{"formula": "InGeSb", "sg": "Pnma, #62", "xc": "r2SCAN+rVV10", "total magnetic moment per atom [μB per atom]": 0.00}